Computed values

According to r²SCANh, Ti15GeO32 (P-4m2, No. 115) has a formation energy of -3.3 eV per atom. According to r²SCAN, LiNi2Ga (I4/mmm, No. 139) has a formation energy of -0.3 eV per atom. At the r²SCAN level, Ag8Zn3Sc4TiF28 (Pm) shows a formation energy of -2.7 eV per atom. According to r²SCAN, AsTeS2 (P1, No. 1) has a formation energy of -0.1 eV per atom. According to r²SCAN+D4, NbTe3 (Cmcm) has a formation energy of -0.4 eV per atom. At the LDA level, NaZr2AsTe2 (R-3m, No. 166) shows a formation energy of -1.1 eV per atom. At the r²SCAN level, Zr5Sn3Si (P63/mcm, No. 193) shows a formation energy of -0.8 eV per atom. At the HSE06+D3 level, AgCuInAlTe4 (I-4, No. 82) shows a formation energy of -0.4 eV per atom. According to r²SCAN, AcPtAl (P213, No. 198) has a formation energy of -1.1 eV per atom. According to r²SCAN, Mn2RhTe6 (P21/c, No. 14) has a formation energy of -0.4 eV per atom. At the r²SCAN level, Ba4Sr2B36N (P4mm, No. 99) (treated as non-magnetic) shows a formation energy of -0.5 eV per atom. At the LDA level, MgZr4N5 (I4/m, No. 87) shows a formation energy of -2.0 eV per atom.